DFT results

Compound	Symmetry	Functional	Calculated band gap [eV]
Mo3Nb2Ti	Amm2, no. 38	HSE12s	0.00